formula, symmetry, method, formation enthalpy [eV per atom]
MgCu2SnTe4, I-42m, r2SCAN+rVV10, -0.36